{"compound": "vacant O site with H and F introduced, near the interface of amorphous SiO2 on amorphous InGaZnO4", "system": "in the amorphous InGaZnO4, 1.2 Å away from interface 2", "method": "TASK", "remark": "one site in one model; one charge is only metastable; the glass itself may hold the carrier; the same calculation in HSE06 missed its lab check", "thermodynamic charge-state transition energy (+2/+1) measured from the valence band top of amorphous InGaZnO4 [eV]": 3.12}